{"compound": "single gas-phase pair of neutral Na and W atoms", "system": "pair energy minus the sum of the isolated-atom energies, lowest state found", "method": "scalar-relativistic LDA", "remark": "not checked against measurements; lacks spin-orbit coupling, which matters here", "interaction energy at a separation of 1.5 Å [eV]": 11.58, "interaction energy at a separation of 1.6 Å [eV]": 7.925, "interaction energy at a separation of 1.8 Å [eV]": 3.344, "interaction energy at a separation of 2 Å [eV]": 0.935, "interaction energy at a separation of 2.2 Å [eV]": -0.384, "interaction energy at a separation of 2.4 Å [eV]": -1.086}
{"compound": "InGaZnO₄ (amorphous, low density, 5.53 g/cm³)", "system": "O atom (bonded to 1 In and 2 Ga; 3.92 Å from the defect) at interstitial H (charge -1; as a hydroxyl; nearest metals Zn at 2.4 Å, Zn at 2.4 Å, Ga at 2.5 Å, In at 2.9 Å and Ga at 2.9 Å)", "method": "LAK on r²SCAN geometries", "remark": "such values missed their lab check; a learned potential made the glass; metals trap two of the electrons, and in HSE06 such forms are almost never as stable as charge +1; includes a lasting rearrangement of the glass", "¹⁷O QCC (C_Q) [MHz]": 4.12}
{"compound": "dried amorphous SiO2, with strained, exposed Si and 1.4 free OH per nm²", "system": "reaction O-H* + SiMe3(NMe2) → O-SiMe3* + HNMe2 (SiMe3(NMe2) = (dimethylamino)trimethylsilane), 1.45 nm² cell", "method": "HSE06-D3(BJ)//r²SCAN+rVV10", "remark": "not checked against measurements; one patch of a glass that a learned potential made; the slab has a lower form", "ΔE_rxn (separated reactants → adsorbed products) [eV]": -1.60, "energy of the separated products relative to the separated reactants [eV]": -1.11, "energy required to desorb the gaseous product [eV]": 0.49}
{"compound": "fluorinated m-HfO₂(-111), F areal density 18.3 × 10¹⁴ cm⁻²", "system": "reaction Hf* + 4 F* + Hacac(g) → Hf vacancy + HfF3(acac)(g) + HF(g) at a top Hf atom (originally bonded to already come out onto the surface, 6.3 Å from its site, and has 6 F), for a reconstructed variant of the surface, lateral cell area 1.31 nm²", "method": "ωB97M-V//r²SCAN+rVV10", "remark": "r2SCAN+rVV10 missed its lab check on which materials etch; the surface has many rebuilt forms, and lower ones may exist; the surface is metastable, as it has a lower form", "ΔE_overall per atom removed [eV]": 2.57}
{"compound": "CuAl₂", "space_group": "I4/mcm", "system": "0.2 at.% Cu-rich", "method": "r²SCAN + dilute-defect thermodynamics", "remark": "this method missed its lab check on diffusion in compounds", "apparent activation energy for diffusion parallel to c by the Al vacancy mechanism at 300 °C, formation and migration energies combined [eV]": 1.56, "apparent activation energy for diffusion parallel to c by the Cu vacancy mechanism at 300 °C, formation and migration energies combined [eV]": 2.17, "effective activation energy for diffusion along c via the Al antisite-vacancy pair at 300 °C (formation + migration) [eV]": 3.54, "Q_eff for c-axis diffusion via divacancies at 300 °C, E_f + Em [eV]": 2.85, "effective activation energy of Al interstitial diffusion along the c axis at 300 °C (formation + migration) [eV]": 2.95, "effective activation energy of Cu interstitial diffusion along the c axis at 300 °C (formation + migration) [eV]": 1.49}
{"compound": "ZrPdSb", "space_group": "Pnma", "system": "r2SCAN-optimized geometry with lattice parameters b < a < c", "method": "r²SCAN + SOC + Boltzmann transport with a constant mean free path", "remark": "the same calculation in r2SCAN missed its lab check", "nH(295 K) from the magnitude of the mean Hall coefficient [×10²² cm⁻³]": 0.814, "Hall mobility per nanometre of carrier mean free path (T = 295 K) [cm2/V·s]": 2.73}
{"compound": "MoSi₂", "system": "step along [1-10] on the (110) surface, C11b structure, unreconstructed, one layer high, from the vicinal (1 1 -1) surface with terraces 7.8 Å wide, second lowest-energy edge termination in PBEsol at midway chemical potentials, whose least coordinated atom is Si with 5 neighbours, stoichiometric", "method": "r²SCAN+rVV10 on rescaled PBEsol geometries", "remark": "such dipoles came out smaller than the few measured ones", "step-induced dipole moment μ per edge repeat (μ > 0 lowers the work function) [D]": -0.333}
{"compound": "Σ31 (7-32)[11-2] symmetric tilt grain boundary in bcc W", "method": "r²SCAN + Landauer transport", "remark": "this method missed its lab check; may not be converged", "areal resistance [fΩ m²]": 1.49, "average electron reflection coefficient [%]": 56.0, "area-normalized Landauer conductance [×10¹⁵ S/m²]": 0.3754}